First-principles data

According to r²SCAN, Pt₅MgAs(001) surface in No. 123 has an adsorption energy of CO calculated with the r²SCAN functional of -1.61 eV. At the r²SCAN+U level, Nb₄FeMnO₁₂ in No. 18 shows a bulk modulus B of 152 GPa.